Computed values

the reaction CH3CH(CH3)OH* → CH3C(CH3)OH* + H* on Mo(110) precovered with 8.0 Cl per nm², 1.12 nm² cell; rev-vdW-DF2 (remark: this method missed its lab check on clean surfaces' barriers; the layer rearranges into a higher form than its reference, and a lower one may exist; the barrier may be too low, as DFT didn't follow the whole path); barrier height from the adsorbed reactant to the transition state: 1.45 eV; transition-state energy relative to the gas-phase reactant: 0.98 eV
ferroelectric orthorhombic hafnium(IV) oxide, zirconium substitutional on hafnium next to a tantalum substitutional on hafnium (Zr$_{Hf}$–Ta$_{Hf}$), charge 0, spin 1/2, about C1 symmetry, nucleus: Hf with 7 O at 2.04 to 2.25 Å, 3.52 Å from the atom with the most spin; r2SCAN on HSE06 geometries (remark: the electron may be partly the host's own); atomic spin population (Voronoi partitioning): 0.003 electrons